Simulation summary

Calculations on MoMgN2 [P6_3/mmc, No. 194] ((0001) biaxial strain, ε∥ = +3%, ε⊥ = 0) with LDA yield a calculated minimum direct band gap of 1.485 eV. With HSE, we obtain for ordered Cd0.5Zn0.5S0.25Te0.75 [Pm, No. 6] a calculated minimum direct band gap of 0.890 eV. With PBE0, we obtain for HgSiF6 [R-3, No. 148] (in the unit cell of HgGeF6) a calculated minimum direct band gap of 6.215 eV. With LDA, we obtain for BiTeF [P6_3mc, No. 186] a calculated minimum direct band gap of 1.364 eV.